Crystal  System  Method  Effective coordination number of Sc  Mean bond length of Sc [Å]  Effective coordination number of Zr  Mean bond length of Zr [Å]  Effective coordination number of O  Mean bond length of O [Å]
antipolar o-ZrO₂ (Pbca) with 12.5% Sc cation substitution compensated by 3.12% vacancies on the O sublattice  in-plane lattice fixed to the polar phase's (001) plane at 0% biaxial strain, most stable orientation of this phase, one Zr₂₈Sc₄O₆₂ special quasirandom structure  r2SCAN+rVV10  6.4  2.144  6.6  2.144  3.4  2.145